triclinic CaGe₂O₅, under biaxial strain of +2% in the (100) plane, other dimensions fixed; rigid-ion Morse (force field); frequency of the lowest Γ-point optical mode (negative values denote imaginary frequencies) 85.42 cm-1
TaNbNi (space group Ima2); SCAN; calculated E_gap 0.00 eV
PbGe₂ (space group I4₁/amd); HSE06; calculated E_gap 0.00 eV
ScCaKF₆ (space group P-6); HSE06; frequency of the lowest Γ-point optical mode (negative values denote imaginary frequencies) 70.03 cm-1
RhMg₂ (space group P-3m1); MS1; volume per atom 16.4 Å^3/atom
Cs₅HBrF₃ (space group Cm); PBEsol; modulus of rigidity (Hill average) 6.78 GPa; E_VRH 17.38 GPa; max. Γ phonon freq. (computed cell) 610.6 cm-1; ΔH_mix relative to Cs₅HF₄ (C2/m) and Cs₅HBr₄ (C2/m) 30.11 meV per atom; ν_VRH 0.282; longitudinal acoustic velocity (polycrystalline average) 2.290 km s⁻¹
GaCo₂Sr₂Ge (space group P4mm); HSE06 (remark: doubtful: a missing or small moment may come from starting with too little spin, or none); ΔHf -0.12 eV/atom
TiSnHf₂O₈ (space group Cmm2); SevenNet-0 (machine-learned potential); incompressibility 195 GPa